Crystal; Symmetry; Method; Result; observed
Be3 H4 Te5 Zn4; C2; r2SCAN+rVV10; "volumetric mass density 4.89 g/cm^3; formation energy ΔE_cp relative to the most competing phases 11 meV/atom; cohesive energy E_c 2.87 eV per atom"; -
Na2SrBr4; Pbam; DFT-r2SCAN; "volumetric mass density 3.41 g/cm^3; cohesive energy E_c 3.35 eV per atom"; -
At4 Ca1 Fr2; I4/mmm; r2SCAN+rVV10; "volumetric mass density 5.75 g/cm^3; formation energy ΔE_cp relative to the most competing phases 33 meV/atom"; -
ilmenite-type MnVO3; P-1; DFT-r2SCAN; "volumetric mass density 4.93 g/cm^3; formation energy ΔE_cp relative to the most competing phases 6 meV/atom"; -
LiVO2(OH)2; P21; r2SCAN+rVV10; "volumetric mass density 2.74 g/cm^3; cohesive energy E_c 4.75 eV per atom"; -
H1 Lu1 O2; I4/m; DFT-r2SCAN; "volumetric mass density 6.14 g/cm^3; formation energy ΔE_cp relative to the most competing phases 72 meV/atom; cohesive energy E_c 5.85 eV per atom"; -
Ir1 K1 S1 Se1; P-3m1; DFT-r2SCAN; "volumetric mass density 6.54 g/cm^3; formation energy ΔE_cp relative to the most competing phases 17 meV/atom; cohesive energy E_c 4.17 eV per atom"; -
ordered Ba1.5Sr0.5C3; P-1; r2SCAN+rVV10; "volumetric mass density 4.87 g/cm^3; formation energy ΔE_cp relative to the most competing phases 9 meV/atom; cohesive energy E_c 5.64 eV per atom"; -
W23Sn3Bi3; P4mm; r2SCAN+rVV10; "volumetric mass density 15.89 g/cm^3; cohesive energy E_c 7.20 eV per atom; total density of states (TDOS) at E_F 0.436 per eV per atom"; -
Te1 Tl2; P-3m1; r2SCAN+rVV10; "volumetric mass density 8.60 g/cm^3; formation energy ΔE_cp relative to the most competing phases 27 meV/atom; cohesive energy E_c 2.72 eV per atom"; Te1 Tl2 (C2/c): cohesive energy = 2.22 eV per atom (heats of formation)
FeNi2Zn; Pmma; DFT-r2SCAN; "volumetric mass density 8.59 g/cm^3; formation energy ΔE_cp relative to the most competing phases 50 meV/atom; cohesive energy E_c 3.99 eV per atom; total density of states (TDOS) at E_F 0.48 per eV per atom"; -
Ge8 Ir1 Pd21 Te6; Cm; DFT-r2SCAN; "volumetric mass density 9.94 g/cm^3; formation energy ΔE_cp relative to the most competing phases 52 meV/atom; cohesive energy E_c 4.25 eV per atom; total density of states (TDOS) at E_F 0.29 per eV per atom"; -
Al2 C11 In2 O6 Si11; P3m1; r2SCAN+rVV10; "volumetric mass density 3.98 g/cm^3; formation energy ΔE_cp relative to the most competing phases 214 meV/atom; cohesive energy E_c 6.17 eV per atom"; -
C8 Nb3 Y6; P-31m; DFT-r2SCAN; "volumetric mass density 5.92 g/cm^3; formation energy ΔE_cp relative to the most competing phases 82 meV/atom; cohesive energy E_c 6.63 eV per atom; total density of states (TDOS) at E_F 0.26 per eV per atom"; -
ordered Hg0.3Cd0.7F2; C2/m; r2SCAN+rVV10; "volumetric mass density 7.41 g/cm^3; formation energy ΔE_cp relative to the most competing phases 4 meV/atom; cohesive energy E_c 3.24 eV per atom"; -
Rb2ScAl9C2Se12; P-4m2; DFT-r2SCAN; "volumetric mass density 4.04 g/cm^3; formation energy ΔE_cp relative to the most competing phases 2 meV/atom; cohesive energy E_c 4.28 eV per atom"; -
Cu2NiAl; Pmma; DFT-r2SCAN; "volumetric mass density 7.57 g/cm^3; formation energy ΔE_cp relative to the most competing phases 43 meV/atom; cohesive energy E_c 4.30 eV per atom; total density of states (TDOS) at E_F 0.36 per eV per atom"; -
CaB2O4; Pbcn; DFT-r2SCAN; "volumetric mass density 2.71 g/cm^3; formation energy ΔE_cp relative to the most competing phases 22 meV/atom; cohesive energy E_c 6.60 eV per atom"; density = 2.702 g/cm³ (I)
Fe1 O48 P1 Si22; P1; DFT-r2SCAN; "volumetric mass density 2.68 g/cm^3; formation energy ΔE_cp relative to the most competing phases 29 meV/atom; cohesive energy E_c 6.35 eV per atom"; -
Be1 Bi18 C1 In4 Zr30; P-31m; DFT-r2SCAN; "volumetric mass density 9.48 g/cm^3; formation energy ΔE_cp relative to the most competing phases 28 meV/atom; cohesive energy E_c 4.79 eV per atom; total density of states (TDOS) at E_F 0.45 per eV per atom"; -
YPa3Pt4; P-1; DFT-r2SCAN; "volumetric mass density 14.64 g/cm^3; formation energy ΔE_cp relative to the most competing phases 5 meV/atom; cohesive energy E_c 6.84 eV per atom; total density of states (TDOS) at E_F 0.89 per eV per atom"; -
Al2 Ca1 S1 Te3; R3m; DFT-r2SCAN; "volumetric mass density 3.85 g/cm^3; cohesive energy E_c 3.79 eV per atom"; -
O7 Pu1 V2; Pa-3; DFT-r2SCAN; "volumetric mass density 3.89 g/cm^3; formation energy ΔE_cp relative to the most competing phases 3 meV/atom; cohesive energy E_c 6.05 eV per atom"; -
Ge3 Pt2 Y3; Cmcm; DFT-r2SCAN; "volumetric mass density 8.90 g/cm^3; formation energy ΔE_cp relative to the most competing phases -3 meV/atom; cohesive energy E_c 5.59 eV per atom; total density of states (TDOS) at E_F 0.24 per eV per atom"; -